compound & space group & system & theory & remark & result \\
\hline
stannite Ag2CdSnS4 & - & sulfur vacancy defect, in the growth that favours it most & r2SCAN+rVV10 with HSE06 band edges & - & formation energy with Fermi level in mid gap 1.62 eV \\
BaSrPt & C2/m & - & r2SCAN+rVV10 & - & volume 41.3 Å³/atom \\
SrV2O(PO4)2(001) surface & Pnma & top layer O, then O and VO2P, from the bulk band edges & r2SCAN+U & - & electron affinity 5.10 eV \\
Tl2Cu2Hf3Se8(20-1) surface & C2/m & top layer Tl, then Se, from the bulk band edges & r2SCAN+rVV10 & - & ionization energy 4.54 eV \\
LaV0.125Ti0.875O3 & P21/c & random alloy & r2SCAN+U & - & volume 12.6 Å³/atom \\
Mg2Ge0.943C0.057 & Fm-3m & chemically disordered alloy & HSE06 hybrid DFT & - & calculated band gap with spin-orbit coupling 0.46 eV; calculated gap bowing 0.80 eV \\
MgCdTe2 & P-4m2 & - & r2SCAN+rVV10 & - & calculated least direct gap with spin-orbit coupling 1.76 eV \\
In8SbAs7 & F-43m & dilute Mn solute & r2SCAN+rVV10 & it replaces In & heat of solution at saturation 0.83 eV; change of volume -11.5 Å³ per solute atom; solute moment 4.0 μB \\
ordered Mg0.5Zn0.5Se & I-42d & substitutional nickel on the magnesium site, in the growth that favours it most & r2SCAN+rVV10 with HSE06 band edges & - & formation energy with Fermi level in mid gap 0.59 eV \\
α-MgAgSb & - & interstitial silver & r2SCAN with HSE06 band edges & - & transition level above valence band (+1/0) 0.29 eV; transition level below conduction band (+1/0) 0.00 eV \\
K6CdO4 & P63mc & (11-20) surface, ending in K (out of KO) over O (out of KO) and K, from the bulk band edges & HSE06 hybrid DFT & - & electron affinity -0.41 eV \\
Nd7S6Cl9(010) surface & P2/c & top layer 2 Cl, then 2 Cl and 2 Cl & r2SCAN+rVV10 & 4f levels left out & calculated gap at face 2.41 eV \\